Computed values

cubic yttrium oxide, O interstitial, total magnetic moment 0 μB for q = 0 and 1 μB for q = -1, metastable configuration at q = 0
functional: r2SCAN meta-GGA
remark: one charge is never the lowest (negative U); one vibration describes it poorly; such barriers missed their lab check, and real ones can be far lower
classical capture barrier from the configuration-coordinate curves (electron capture at charge 0): 0.06 eV